[r2SCAN-D4//rev-vdW-DF2] solid Sn(C5H11)2Cl2 (C5H11 has SMILES [CH2-]CCCC), molecular crystal, space group P212121, 4 formula units per primitive cell, an ordered model of a disordered crystal (remark: the same calculation in rev-vdW-DF2 missed its lab check on differences between like compounds): static sublimation energy (no vibrations) = 110.9 kJ/mol, sublimation enthalpy at 298 K (estimated as the static energy minus 2RT) = 106.0 kJ/mol, D4 dispersion part of the static sublimation energy = 59.8 kJ/mol